First-principles data

| compound | space group | system | method | remark | result |
|---|---|---|---|---|---|
| Ba₃SrZn₂W₂O₁₂ | R3m | substitutional N impurity at the O site, site 9b at 0.17 0.83 0.08 | DFT-HSE06 | - | transition level above valence band (+3/+2) 1.15 eV; transition level below conduction band (+3/+2) 3.33 eV |
| Al₁₁O₁₅N | P1 | substitutional S impurity at the N site | DFT-HSE06 | further charges may be stable | transition level above valence band (+1/0) 5.00 eV; transition level below conduction band (+1/0) 0.96 eV |
| Sr₇Zr(BO₃)₆ | R3̄ | Zr-on-Sr antisite, site 3a at 0 0 0 | DD-RSH-CAM | further charges may be stable | transition level above valence band (+2/+1) 6.38 eV; transition level below conduction band (+2/+1) 1.69 eV; transition level above valence band (+1/0) 7.00 eV; transition level below conduction band (+1/0) 1.07 eV |
| C-type dysprosia | - | substitutional Si impurity at the O site | DD-RSH-CAM | 4f levels left out | transition level above valence band (+4/+3) 4.42 eV; transition level below conduction band (+4/+3) 2.49 eV; transition level above valence band (0/-2) 5.84 eV; transition level below conduction band (0/-2) 1.07 eV |
| HgCd3Te4 | P-43m | interstitial Cd | DFT-HSE06 | - | transition level above valence band (+2/+1) 1.09 eV; transition level below conduction band (+2/+1) 0.03 eV; transition level above valence band (+1/0) 1.12 eV; transition level below conduction band (+1/0) 0.00 eV |
| CuScSb2S5 | Cmc21 | Zr on Sc's site | DD-RSH-CAM | - | transition level above valence band (+1/0) 1.67 eV; transition level below conduction band (+1/0) 0.01 eV |
| cesium tetraazidopalladate(II) (Cs₂Pd(N₃)₄) | P2₁/c | substitutional O impurity at the N site, site 4e at 0.23 0.52 0.08 | r2SCAN with HSE06 band edges | - | transition level above valence band (+1/0) 1.47 eV; transition level below conduction band (+1/0) 1.53 eV; transition level above valence band (0/-1) 1.86 eV; transition level below conduction band (0/-1) 1.14 eV |
| Ni₂Sc₂O₇ | Fd3̄m | substitutional F impurity at the O site, site 48f at 0.34 0.12 0.12 | DFT-HSE06 | further charges may be stable | transition level above valence band (+1/0) 1.24 eV; transition level below conduction band (+1/0) 0.77 eV |
| lithium aluminum nitride (Li₃AlN₂) | Ia3̄ | Li-on-Al antisite | r2SCAN with HSE06 band edges | - | transition level above valence band (-1/-2) 1.88 eV; transition level below conduction band (-1/-2) 2.27 eV |
| ordered Hg₀.₅Zn₀.₅Se | Pna2₁ | substitutional N impurity at the Se site, site 4a at 0.07 0.61 0.65 | r2SCAN+rVV10 with HSE06 band edges | - | transition level above valence band (0/-1) 0.05 eV; transition level below conduction band (0/-1) 1.02 eV |
| aluminium vanadate (AlVO₄) | I4̄ | substitutional Mg impurity at the Al site | DFT-HSE06 | further charges may be stable | transition level above valence band (0/-1) 0.90 eV; transition level below conduction band (0/-1) 4.11 eV |
| Bi₂GeTe₄ | R3̄m | Bi monovacancy | DFT-HSE06 | further charges may be stable | transition level above valence band (+3/-3) 0.21 eV; transition level below conduction band (+3/-3) 0.80 eV |
| Ba2YAlSe5 | P-1 | interstitial H | r2SCAN+rVV10 with HSE06 band edges | - | transition level above valence band (+1/-1) 1.70 eV; transition level below conduction band (+1/-1) 0.83 eV |
| 3C-silicon carbide | F4̄3m | substitutional W impurity at the C site | DFT-HSE06 | - | transition level above valence band (+2/+1) 1.36 eV; transition level below conduction band (+2/+1) 0.87 eV |
| Mg₂SnGeP₄ | I4̄ | H interstitial | r2SCAN with HSE06 band edges | - | transition level above valence band (+1/-1) 1.44 eV; transition level below conduction band (+1/-1) 0.84 eV |
| Nb3SBr7 | P3m1 | Nb vacancy | DFT-HSE06 | further charges may be stable | transition level above valence band (0/-1) 0.75 eV; transition level below conduction band (0/-1) 0.85 eV |
| half-Heusler ScAuSn | - | native Sn interstitial | r2SCAN with HSE06 band edges | further charges may be stable | transition level above valence band (+2/+1) 0.13 eV; transition level below conduction band (+2/+1) 0.18 eV |
| Ag₂In₂Se₃S | C2 | S monovacancy | DD-RSH-CAM | - | transition level above valence band (+2/0) 0.57 eV; transition level below conduction band (+2/0) 0.98 eV |
| Mg₂HgS₃ | Fdd2 | substitutional Li impurity at the Mg site, site 16b at 0.0 0.17 0.5 | DFT-HSE06 | - | transition level above valence band (+1/-1) 0.70 eV; transition level below conduction band (+1/-1) 2.05 eV |
| Cu2ScInO4 | P-3m1 | F on O's site, site 2d at 1/3 2/3 0.09 | r2SCAN with HSE06 band edges | further charges may be stable | transition level above valence band (+1/0) 2.04 eV; transition level below conduction band (+1/0) 0.07 eV |
| m-hafnia | - | Li interstitial paired with a substitutional Al impurity at the Hf site | PBE0 | - | transition level above valence band (+1/0) 1.01 eV |
| CdSnAsP | I2₁2₁2₁ | H interstitial | DFT-HSE06 | - | transition level above valence band (+1/0) 0.75 eV; transition level below conduction band (+1/0) 0.00 eV |
| ordered Ga₁.₅Al₀.₅O₃ | R3̄ | substitutional Si impurity at the Al site | DFT-HSE06 | further charges may be stable | transition level above valence band (+1/0) 5.27 eV; transition level below conduction band (+1/0) 0.02 eV |
| BaSm₂PtO₅ | P4/mbm | Pt monovacancy | DD-RSH-CAM | 4f levels left out | transition level above valence band (0/-2) 1.25 eV; transition level below conduction band (0/-2) 3.60 eV |